DFT results

| Crystal | Space group | Case | Theory | Remark | Result | observed |
|---|---|---|---|---|---|---|
| sillimanite (Al2SiO5) | Pnma | - | PBE | doubtful: it includes the strain energy of another functional's geometry | energy of formation -2.84 eV per atom | formation enthalpy -2587.8 kJ/mol (sillimanite, 298 K) |
| monoclinic ordered W0.2Mo0.8S2 | Cm | +2% biaxial strain in the (100) plane | GFN1-xTB (tight binding) | - | hole mass (harmonic mean over directions) 0.909 m_e; energy relative to the unstrained cell 4.735 meV/atom; mean in-plane stress, positive in tension 2.111 GPa | - |